Simulation summary

Formula; Symmetry; System; Theory; Remark; Electron affinity [eV]
Cd2HgSSe2; Cmc21, orthorhombic; (110) surface plane, 12.8 Å film; MS1; -; 4.47
NaRuBi2O6; P21/c; (001) surface, 12.0 Å film; HSE; not the ground state; 3.65
HgZn2SSe2; I-4m2, tetragonal; (100) surface plane, 8.0 Å film; N12-SX; -; 3.79
CdBr2; P63mc; sheet, 2 layers; HSE06+D3; -; 3.76
dysprosium silver telluride DyAgTe2; P-421m, tetragonal; (001) surface plane, 4.7 Å film; r²SCAN; doubtful: the cell isn't fully relaxed; 5.63
ordered In0.2Al0.8N; I-4, tetragonal; (100) surface plane, 7.1 Å film; MGGAC; -; 4.93
Zr2Sn3S7Se3; Cm; sheet, 2 layers; HSE06+D3; -; 5.17
In4NP2As; Cm, monoclinic; (010) surface plane, 8.0 Å film; HSE; -; 4.14
rubidium magnesium silver telluride RbMgAgTe2; I-4m2, tetragonal; (100) surface plane, 13.4 Å film; SOGGA; -; 2.83
ZnTeMoO6; P21212; sheet, 2 layers; HSE06+D3; -; 4.48
In3Al2AsSb4; I-4m2, tetragonal; (100) surface plane, 8.9 Å film; SCAN+rVV10; -; 4.07
In2ZrCl6; C2/m; (001) surface, 17.2 Å film; GGA-PBEsol; -; 4.25